DFT results

gaseous SeMe(CF3)⁺, doublet, cation of: methyl(trifluoromethyl)selenium; ωB97X-D3(BJ); net atomic charge of selenium in the Hirshfeld scheme: 0.57 e; methyl ligand charge (Hirshfeld): 0.24 e; Hirshfeld partial charge of the trifluoromethyl (CF₃) ligand: 0.19 e; Hirshfeld spin density on Se: 0.88; Hirshfeld spin population of the methyl group: 0.09; Hirshfeld spin population on the CF3 ligand: 0.04